Re₂Al₂GeSi (Amm2, orthorhombic) by r²SCAN → crystallographic density D_x 10.53 g/cm³, atomization energy per atom 5.43 eV/atom
Ga₄Ti₇O₁₆ (R3̄m, rhombohedral) by r²SCAN → crystallographic density D_x 4.28 g/cm³, atomization energy per atom 6.06 eV/atom, DOS at the Fermi level 0.153 per eV per atom
Hf₂ZrC₂N (P4/nmm, tetragonal) by r²SCAN → crystallographic density D_x 10.88 g/cm³, decomposition energy ΔE_d (compound minus competing phases) 17 meV atom⁻¹, atomization energy per atom 7.80 eV/atom, DOS at the Fermi level 0.21 per eV per atom
AgB₃O₅ (P6̄2c, hexagonal) by r²SCAN → crystallographic density D_x 3.16 g/cm³, decomposition energy ΔE_d (compound minus competing phases) 53 meV atom⁻¹, atomization energy per atom 6.10 eV/atom
Mg₄In₄SiTe₁₂ (C2, monoclinic) by r2SCAN+rVV10 → crystallographic density D_x 4.82 g/cm³, decomposition energy ΔE_d (compound minus competing phases) 49 meV atom⁻¹, atomization energy per atom 3.08 eV/atom
FePd₅ (Cmmm, orthorhombic) by r²SCAN → crystallographic density D_x 11.16 g/cm³, decomposition energy ΔE_d (compound minus competing phases) -4 meV atom⁻¹, atomization energy per atom 4.33 eV/atom, DOS at the Fermi level 0.69 per eV per atom
CaO (P6₃/mmc, hexagonal) by r²SCAN → crystallographic density D_x 3.36 g/cm³, decomposition energy ΔE_d (compound minus competing phases) 165 meV atom⁻¹, atomization energy per atom 5.52 eV/atom; vs experiment: CaO (Fm-3m): density 3.32 g/cm³ (293 K, approximate), cohesive energy 5.505 eV per atom
LaPd₃Se₄ (Pm3̄n, cubic) by r²SCAN → crystallographic density D_x 7.25 g/cm³, decomposition energy ΔE_d (compound minus competing phases) -10 meV atom⁻¹, atomization energy per atom 4.29 eV/atom, DOS at the Fermi level 0.41 per eV per atom
GdAgMg₈Hg₂₂Te₃₂ (Cm, monoclinic) by r2SCAN+rVV10 → crystallographic density D_x 6.73 g/cm³, decomposition energy ΔE_d (compound minus competing phases) 32 meV atom⁻¹, atomization energy per atom 2.25 eV/atom
Na₂IrN (P3₁12, trigonal) by r²SCAN → crystallographic density D_x 5.98 g/cm³, decomposition energy ΔE_d (compound minus competing phases) 42 meV atom⁻¹, atomization energy per atom 3.70 eV/atom
Ca₇Cu₁₆CoO₃₂ (P1, triclinic) by r2SCAN+U → crystallographic density D_x 5.15 g/cm³, decomposition energy ΔE_d (compound minus competing phases) 25 meV atom⁻¹
Sr₇Sn₁₀As₁₂ (C2/m, monoclinic) by r2SCAN+rVV10 → crystallographic density D_x 5.52 g/cm³, decomposition energy ΔE_d (compound minus competing phases) 6 meV atom⁻¹, atomization energy per atom 3.68 eV/atom, DOS at the Fermi level 0.05 per eV per atom
FeW7Se15S (Cm) by r2SCAN+rVV10 → crystallographic density D_x 8.63 g/cm³, atomization energy per atom 5.00 eV/atom, DOS at the Fermi level 0.076 per eV per atom
KNaTh₂Mg₄P₄N₂ (P4mm, tetragonal) by r2SCAN+rVV10 → crystallographic density D_x 4.48 g/cm³, decomposition energy ΔE_d (compound minus competing phases) 9 meV atom⁻¹, atomization energy per atom 4.45 eV/atom
CsLiMg2O3 (Ama2) by r²SCAN → crystallographic density D_x 3.87 g/cm³, decomposition energy ΔE_d (compound minus competing phases) 74 meV atom⁻¹, atomization energy per atom 4.32 eV/atom
HfZr₃Pd₂ (Fmm2, orthorhombic) by r²SCAN → crystallographic density D_x 9.17 g/cm³, decomposition energy ΔE_d (compound minus competing phases) 24 meV atom⁻¹, atomization energy per atom 5.75 eV/atom, DOS at the Fermi level 0.77 per eV per atom
2H-NbTe₂ (P6₃/mmc, hexagonal) by rev-vdW-DF2 → crystallographic density D_x 7.36 g/cm³, decomposition energy ΔE_d (compound minus competing phases) 19 meV atom⁻¹, DOS at the Fermi level 0.90 per eV per atom; vs experiment: NbTe2 (C2/m): density 7.6 g/cm³
Cs₂Sr₃Ti₄O₁₁F₂ (I4/mmm, tetragonal) by r2SCAN+rVV10 → crystallographic density D_x 5.22 g/cm³, decomposition energy ΔE_d (compound minus competing phases) 19 meV atom⁻¹, atomization energy per atom 6.12 eV/atom
Sr₇Ca₂O₉ (P2/m, monoclinic) by r²SCAN → crystallographic density D_x 4.61 g/cm³, decomposition energy ΔE_d (compound minus competing phases) 66 meV atom⁻¹, atomization energy per atom 5.31 eV/atom
Ag₂CuNbTe₄ (P4̄2m, tetragonal) by r²SCAN → crystallographic density D_x 5.95 g/cm³, decomposition energy ΔE_d (compound minus competing phases) -7 meV atom⁻¹, atomization energy per atom 3.47 eV/atom
KSi₂ (P3̄m1, trigonal) by r²SCAN → crystallographic density D_x 2.08 g/cm³, atomization energy per atom 3.41 eV/atom, DOS at the Fermi level 0.304 per eV per atom
U₃Ni₃As₄ (I4̄3d, cubic) by r²SCAN → crystallographic density D_x 10.91 g/cm³, decomposition energy ΔE_d (compound minus competing phases) -1 meV atom⁻¹, atomization energy per atom 5.02 eV/atom
VMo₃O₈ (P1, triclinic), spin-unpolarized by r²SCAN → crystallographic density D_x 6.08 g/cm³, atomization energy per atom 5.90 eV/atom, DOS at the Fermi level 0.389 per eV per atom
ScZr4N (C2/c) by r²SCAN → crystallographic density D_x 5.76 g/cm³, decomposition energy ΔE_d (compound minus competing phases) 63 meV atom⁻¹, atomization energy per atom 5.92 eV/atom, DOS at the Fermi level 0.95 per eV per atom
Cs2CaZrTe4 (P2/m) by r²SCAN → crystallographic density D_x 4.87 g/cm³, decomposition energy ΔE_d (compound minus competing phases) 55 meV atom⁻¹, atomization energy per atom 3.67 eV/atom
Sc₃₂RuBi₁₅Sb₁₆ (Pm3̄m, cubic) by r2SCAN+rVV10 → crystallographic density D_x 6.68 g/cm³, decomposition energy ΔE_d (compound minus competing phases) 47 meV atom⁻¹, atomization energy per atom 4.45 eV/atom, DOS at the Fermi level 0.17 per eV per atom
MgNiO₃ (P3̄1c, trigonal) by r2SCAN+rVV10 → crystallographic density D_x 4.71 g/cm³, decomposition energy ΔE_d (compound minus competing phases) 41 meV atom⁻¹, atomization energy per atom 4.81 eV/atom
Bi2Hf5Ti17O48 (P1) by HSE → crystallographic density D_x 6.11 g/cm³, decomposition energy ΔE_d (compound minus competing phases) 65 meV atom⁻¹
Pd₃Ag₃Zn₂Al₄ (P3̄m1, trigonal) by revTPSS → crystallographic density D_x 8.30 g/cm³, DOS at the Fermi level 0.26 per eV per atom
Sr₅As₂Te₂ (Cmcm, orthorhombic) by r2SCAN+rVV10 → crystallographic density D_x 4.27 g/cm³, decomposition energy ΔE_d (compound minus competing phases) 67 meV atom⁻¹, atomization energy per atom 3.92 eV/atom
TiV2C2 (Fddd) by r²SCAN → crystallographic density D_x 5.30 g/cm³, decomposition energy ΔE_d (compound minus competing phases) 53 meV atom⁻¹, atomization energy per atom 6.54 eV/atom, DOS at the Fermi level 0.72 per eV per atom
Ca2IrAs (Amm2) by r2SCAN+rVV10 → crystallographic density D_x 6.24 g/cm³, decomposition energy ΔE_d (compound minus competing phases) 283 meV atom⁻¹, atomization energy per atom 4.54 eV/atom, DOS at the Fermi level 0.42 per eV per atom